First-principles data

We ran HSE06 on LaRhIn2 (space group Cmcm) (r2SCAN structure, axes a < c < b) and found that its product ρλ of resistivity and mean free path (constant mean free path, along a) is 22.7 ×10⁻¹⁶ Ω m², its product ρλ of resistivity and mean free path (constant mean free path, along b) is 22.6 ×10⁻¹⁶ Ω m², its product ρλ of resistivity and mean free path (constant mean free path, along c) is 17.1 ×10⁻¹⁶ Ω m² and its product ρλ of resistivity and mean free path (constant mean free path, from the conductivity's mean over directions) is 20.4 ×10⁻¹⁶ Ω m². When rutile TiO2 ((101) film at +2% biaxial strain, space group P1) is calculated with r2SCAN+rVV10 (remark: not checked against measurements; its symmetry isn't settled), the share of O in the valence band edge is 0.95, the share of Ti in the valence band edge is 0.05 and the share of Ti in the conduction band edge is 0.96. When a Ga atom (in C2H6Ga; bonded to 2 C, and to 3 Ru of the surface) of the adsorbed product of the step GaMe3 → GaMe2* + Me* on clean Ru(0001) surface (areal coverage of 0.99 per square nanometer) is calculated with r2SCAN ΔSCF on r2SCAN+rVV10 geometries (remark: its lab check passed, but had no case like this; its calibration, in a metal, may not carry over; the product may have lower forms), the core-level Ga 2p3/2 binding energy (from the Fermi level, calibrated to one measured line) is 1116.04 eV. When gaseous GaCl2(hfac) (hfac: hexafluoroacetylacetonato) is calculated with PBE0-D3(BJ), the Ga-Cl distance (centre to ligand) is 2.112 Å, the Ga-O distance (centre to ligand) is 1.916 Å, the intrinsic atomic orbital charge on the central Ga is 0.98 e and the Bader charge on the central Ga is 1.80 e. We ran RPBE//rev-vdW-DF2 on Al(N(CH3)3) adsorbed on Rh(111) precovered with 9.9 AlCl per nm² (1.01 nm² surface supercell) (remark: the same calculation in rev-vdW-DF2 missed its lab check on clean surfaces; an adsorbed state may be short-lived) and found that its formation energy (against Al(s), CH4(g), NH3(g) and H2(g)) is 4.11 eV. We ran DD-PBE0 on nitrogen substituting for oxygen in amorphous InGaZnO4 generated with a cooling rate of 270 K/ps (O site originally coordinated by two Ga (1.87, 1.92 Å), one In (2.18 Å) and one Zn (2.22 Å)) (remark: a learned potential made the glass; not checked against measurements, and a related check on crystals missed; a single hole may be bound too weakly; one site in one model; may include the glass's own relaxation) and found that its transition level below conduction band (+1/0) is 1.26 eV, its transition level below conduction band (0/-1) is 1.38 eV, its transition level above valence band (+1/0) is 2.02 eV and its transition level above valence band (0/-1) is 1.90 eV. When the aqueous conversion of [Ca(NH2OH)(H2O)7]²⁺ (square antiprismatic, singlet, ligand bound by 1 O on N, protonated at amine N) to [Ca(NH2OH)(H2O)8]²⁺ (tricapped trigonal prismatic, singlet, ligand bound by 1 amine N, protonated at O on N) (balanced by liquid water; ligand, in any protonation state: hydroxylamine) is calculated with ωB97M-V/SMD//B3LYP-D4 with no outer waters (remark: not checked against measurements), the standard Gibbs energy change at 25 °C is 10.6 kJ/mol. We ran CCSD(T)//ωB97X-D3(BJ) on dissociative ionization of gaseous ReCl by electron impact to give Re + Cl⁺ + 2 e⁻ (remark: not checked against measurements; includes a large, rough spin-orbit shift; a ground state's spin is unsure) and found that its thermochemical threshold energy at 0 K is 16.08 eV. We ran optB88-vdW//rev-vdW-DF2 on the surface reaction CHC(CH)N_ads → CHCCH_ads + N_ads on single-crystal Mo(111) (remark: not checked against measurements) and found that its reaction energy (each species adsorbed separately) is -0.62 eV. We ran r2SCAN+rVV10//rev-vdW-DF2 on CHCHCHCC on the Al-terminated (100) surface of RuAl precovered with 5.6 Cl/nm² (1.07 nm² surface supercell) (remark: the same calculation in rev-vdW-DF2 missed its lab check on clean surfaces; the surface itself rearranges; the search may have missed a lower arrangement of the layer) and found that its formation energy (against CH4(g) and H2(g)) is 7.47 eV and its change in adsorption energy from the clean surface (positive if weaker) is -0.43 eV. We ran r2SCAN on HSE06 geometries on the vacancy-indium pair (VZn–InZn) in zincite (zinc oxide) (charge +1, spin 1, about Cs symmetry, nucleus: Zn with 4 O at 1.93 to 2.02 Å, 2.02 Å from the atom with the most spin, mean of 2 alike) (remark: the isotropic part lacks core polarization) and found that its isotropic ⁶⁷Zn hyperfine coupling a is -9.96 MHz and its axial ⁶⁷Zn hyperfine coupling b (A∥ = a + 2b) is 1.28 MHz. We ran r2SCAN+rVV10 on the band of the umbrella of SiH3 bonded to Si (one mode per cell) at the reacting site after the step Si2H6(g) → Si2H5* + H* (at the two atoms of one dimer (bare Si and bare Ge)) on Si(001)-(2×1) surface terminated with hydrogen except at the reaction site (2.4 nm² supercell) (remark: the product may have lower forms) and found that its harmonic wavenumber is 865 cm-1 and its harmonic wavenumber with D in place of H is 640 cm-1. We ran DD-PBE0 on HSE06 geometries on a nitrogen-for-oxygen substitution (NO) in monoclinic zirconia (charge +2, spin 1/2, on the O site with 3 Zr at a mean 2.09 Å, about C1 symmetry, nucleus: Zr with 7 O at 2.07 to 2.30 Å, 3.13 Å from the atom with the most spin) and found that its quadrupole coupling eQVzz/h of ⁹¹Zr is -43.8 MHz and its net spin on the atom (in its Voronoi cell) is 0.007 electrons. We ran TASK on aluminum on the zinc site near the interface of a-HfO2 on a-InGaZn4O7 (a-InGaZn4O7 side of interface 1, d = 0.1 Å) (remark: one site in one model; shallow levels aren't counted) and found that its stable charge across the gap of amorphous InGaZn4O7 is 1 e. When Ir(MeCp)(cod) adsorbed on Ir(211) (cod: 1,5-cyclooctadiene) is calculated with rev-vdW-DF2 (remark: this method missed its lab check on binding energies), the harmonic free energy of adsorption at 10 Pa (200 °C) is -2.88 eV, the harmonic free energy of adsorption at 10 Pa (300 °C) is -2.55 eV and the harmonic free energy of adsorption at 10 Pa (400 °C) is -2.23 eV. We ran CCSD(T)//ωB97X-D3(BJ) on the gas-phase dissociative electron attachment e⁻ + SiH3(iBu) → SiH3⁻ + iBu (remark: not checked against measurements) and found that its thermochemical threshold energy at 0 K is 2.24 eV. When Na2In (space group C2221, no. 20) (DFT-r2SCAN optimised structure, a_0 < c_0 < b_0) is calculated with PBEsol + Boltzmann transport with a constant mean free path (remark: the same calculation in r2SCAN missed its lab check; its Fermi surface is small, so slight doping could change this greatly), the ordinary weak-field Hall coefficient at 295 K (negative if electron-like) (field along a) is -53.6 ×10⁻¹⁰ m³/C, the ordinary weak-field Hall coefficient at 295 K (negative if electron-like) (field along b) is -135 ×10⁻¹⁰ m³/C, the ordinary weak-field Hall coefficient at 295 K (negative if electron-like) (field along c) is -133 ×10⁻¹⁰ m³/C and the ordinary weak-field Hall coefficient at 295 K (negative if electron-like) (averaged over directions) is -107 ×10⁻¹⁰ m³/C. When an individual Cu ad-atom on Cu(100) whose topmost layer has one in four atoms replaced by Mo is calculated with transition-state theory on r2SCAN+rVV10 with PBEsol's prefactor (remark: not checked against measurements; the added element's arrangement is assumed), the rate per path of hopping in the easiest direction (25 °C) is 1100 s⁻¹, the rate per path of hopping in the easiest direction (100 °C) is 88000 s⁻¹, the rate per path of hopping in the easiest direction (250 °C) is 1.4e+07 s⁻¹ and the rate per path of hopping in the easiest direction (400 °C) is 2.2e+08 s⁻¹. We ran r2SCAN on monoclinic (P21/c) HfO2 with La on 6.25% of the cation sites, compensating vacancies on 1.56% of the O sites and uncompensated vacancies on 3.12% of the O sites (stress-free, one quasi-random Hf30La2O61 cell) (remark: not checked against measurements) and found that its mean static permittivity (at fixed strain) is 19.0, its mean optical permittivity is 5.04, its lowest principal static permittivity (at fixed strain) is 15.7, its middle principal static permittivity (at fixed strain) is 19.6 and its highest principal static permittivity (at fixed strain) is 21.6. We ran RPBE on r2SCAN geometries on vacancy-mediated migration of cobalt in tantalum disilicide (space group P6222, no. 180) (substituting for Si, as a complex with a vacant Si site) (remark: the same calculation in r2SCAN missed its lab check) and found that its activation energy of diffusion at a fixed vacancy concentration is 0.87 eV. We ran r2SCAN on a single H atom inserted into amorphous MoN (in one cell, at the highest saddle of the easiest endless path, with nearby atoms N 1.63, Mo 1.76, Mo 1.95, Mo 2.18 Å away, without zero-point energy) (remark: not checked against measurements; for H in metallic glasses such barriers are mostly above the measured ones; a learned potential made the glass) and found that its activation energy of permeation (per atom, from H2 gas) is 1.10 eV and its activation energy of diffusion is 1.44 eV. We ran r2SCAN on As-substituted SnO2 (P42/mnm, Sn-site dopant fraction x = 6.25%, N_As = 1.7×10²¹ cm⁻³) (periodic neutral impurities, r2SCAN lattice of the undoped host, spin-orbit coupling neglected) (remark: not checked against measurements) and found that its Fermi level above the conduction band edge (undoped host with as many electrons in rigid bands) is 1.580 eV and its density of states at the Fermi level (undoped host with as many electrons in rigid bands) is 2.3e+21 per eV per cm³. When Ta5Sb4 (space group I4/m, no. 87) (r2SCAN-relaxed structure) is calculated with PBEsol + Boltzmann transport with a constant relaxation time (remark: the same calculation in r2SCAN missed its lab check on Hall coefficients for a constant mean free path; a component's sign depends on the scattering that is assumed), the ordinary weak-field Hall coefficient at 295 K (negative if electron-like) (field along a) is -2.02 ×10⁻¹⁰ m³/C, the ordinary weak-field Hall coefficient at 295 K (negative if electron-like) (field along c) is -12.2 ×10⁻¹⁰ m³/C and the ordinary weak-field Hall coefficient at 295 K (negative if electron-like) (averaged over directions) is -5.40 ×10⁻¹⁰ m³/C. We ran PBE0-D3(BJ)/SMD//B3LYP-D4 on aqueous-phase Si–Ge bond scission in the SiGe model cluster SiH2(GeH3)-GeH3 by H2O with the assistance of ethylenediamine (EDA) (microsolvated by 3 extra waters, 1 mol/L etchant, associative route) (remark: this method missed its lab check; the change with temperature is unreliable; ωB97M-V's barriers for Ge and SiGe are far above those from measured etch rates) and found that its log10 of the Eyring rate per bond in s⁻¹ (80 °C, 1 mol/L of etchant) is 1.3. We ran rev-vdW-DF2 on a parallel bilayer of InSe sliding from AbbA BccB to AbbA CaaC stacking (under a vertical pressure of 8 GPa, sites lettered from the bottom, anions in capitals) (remark: the same calculation in r2SCAN+rVV10 missed its lab check; sensitive to the choice of valence shells) and found that its width of a shear domain wall (Frenkel-Kontorova model) is 1.40 nm. When fully lithiated graphite (LiC6) is calculated with HSE06 (remark: not checked against measurements), the Fermi surface area summed over both spins is 24.0 Å⁻², the mean Fermi velocity is 9.98 ×10⁵ m/s and the density of states at the Fermi level is 0.136 states/(eV atom). When the reaction AlMe3 → AlMe2* + Me* (AlMe3 = trimethylaluminium) at a full inhibitor layer of butanethiol (bound by BuSH → C4H9* + S* + ½ H2; 2.7 per nm²) on bare W(110) (1.48 nm² cell) is calculated with optB88-vdW//r2SCAN+rVV10 (remark: not checked against measurements; the inhibitors move aside, over an unknown barrier; the top may be a constrained point on the way into the layer), the transition-state energy (relative to the separated reactants) is -0.21 eV. We ran r2SCAN+rVV10 on the initially clean (110) surface of RuO2 after 0.9 O per nm² have each been replaced by 2 Cl (surface unit cell of 1.18 nm²) and found that its mean Bader charge before the modification (surface Ru bonded to 1 Cl of the added atoms) is 1.89 e, its mean Bader charge after the modification (surface Ru bonded to 1 Cl of the added atoms) is 1.81 e, its mean length of the intact back bonds to O before the modification (surface Ru bonded to 1 Cl of the added atoms) is 1.969 Å and its mean length of the intact back bonds to O after the modification (surface Ru bonded to 1 Cl of the added atoms) is 1.970 Å. When an O atom (bonded to 4 In; 3.10 Å from the defect) at an O vacancy holding two H (charge +2; as one H on metal and a hydroxyl; the missing O was bonded to 4 In; nearest metals In at 1.9 Å, In at 2.2 Å, In at 2.3 Å, In at 2.5 Å and In at 3.7 Å) in In2O3 in the amorphous state is calculated with r2SCAN (remark: not checked against measurements; a learned potential made the glass; without the cell's charged background, about 0.2 eV higher per unit of positive charge; with the core hole its sign may differ), the initial-state O 1s binding-energy shift (relative to its element's mean in the defect-free film) is 0.30 eV and the initial-state O 1s binding-energy shift (relative to the same atom without the defect) is 0.10 eV. When initially bare Al(111), after adsorbing 4.8 N per nm² (0.83 nm² cell) is calculated with RPBE//r2SCAN+rVV10 (remark: a rebuilt layer, which a real surface needn't reach; r2SCAN+rVV10 missed its lab check on level shifts), the work function is 3.91 eV and the change in work function from the unmodified surface is -0.11 eV. We ran rev-vdW-DF2 on AlH(CH3)Cl adsorbed on Al/Co-terminated CoAl(110) (remark: some starts fell apart, so it may be short-lived) and found that its Al-Cl bond length within the adsorbate is 2.29 Å and its Al-H bond length within the adsorbate is 1.97 Å. We ran ωB97M-V//ωB97X-D3(BJ) on the gas-phase DEA reaction IrFCl + e⁻ → IrCl + F⁻ (remark: not checked against measurements) and found that its thermochemical threshold energy at 0 K is 1.29 eV.